{"formula": "TiGe2 contact to BAs (001)", "xc": "DFT (r2SCAN)", "energy per unit interface area [J m⁻²]": 1.03}